ordered HfSi1.25Ge0.75 (Cm) by r2SCAN meta-GGA → average Hf-site bond length (10 nearest neighbors) 2.819 angstrom